Calculated properties

r2SCAN+rVV10 gives the Ca4FeO5(001) surface (I4/m) (thickness t = 9.4 Å) a net moment of 0.4 μB per atom.
PBEsol gives an Ag-for-In substitution (14-fold site) in CaIn4La2Sr (R-3m) (sublattice concentration 1/16) a substitution energy of 0.5 eV.
PBEsol predicts that a Pt-for-Ni substitution in CaNi2O5 (Pmmn) (sublattice concentration 1/8) has a substitution energy of 1.7 eV.
r²SCAN predicts that the Ir3Ni(110) surface (P4/mmm) (thickness t = 3.8 Å) has a density of states within about 0.2 eV of the Fermi level of 1.775 states/eV per atom.
LDA gives AgGaMg2S2Se2 (Fmm2) (remark: doubtful) a hole mass (harmonic mean over directions) of 0.635 m_e.
PET-OMat-S (machine-learned potential) gives the B3Nb2(001) surface (Cmcm) (thickness t = 9.3 Å) a surface energy of 3.1 J/m².
HISS+SOC gives the (100) surface of Sb2OS2 (Cmc21) (5.8 Å film) (remark: doubtful: the cells may differ in a second way, such as a distortion that only some of them made, so their differences needn't come from the stated change) a calculated smallest direct gap of 1.797 eV.
HSE06 predicts that a Sn-for-As substitution (next to 1 Ga and 3 In) in As2GaIn5N4 (P1) (sublattice concentration 1/4) has a density of states within about 0.4 eV of the Fermi level of 0.049 states/eV per atom.